formula; symmetry; case; theory; remark; result
sillimanite (Al₂SiO₅); -; nickel substituting for aluminum (6-fold site), 1 in 8; r2SCAN; -; "lattice parameter a 7.717 Å; b 5.800 Å; lattice parameter c 7.514 Å; ⟨d⟩ from the doped site to its 6 NNs 1.983 Å; ΔV_atom/V_atom 1.246 %"
Fe₄Mn; R-3m; zinc substituting for manganese, 1 in 7; optPBE-vdW; doubtful: it includes the strain energy of another functional's geometry; ΔE_sub 0.08 eV
V3Co13; Amm2; -; WC; doubtful; "DOS within ~0.4 eV of E_F 1.266 states/eV per atom; maximum site-projected spin moment 1.300 Bohr magnetons"
Zn4Ge4Te3Se; P3m1; -; MACE-MPA-0 (machine-learned potential); -; formation energy from the elements 0.02 eV atom⁻¹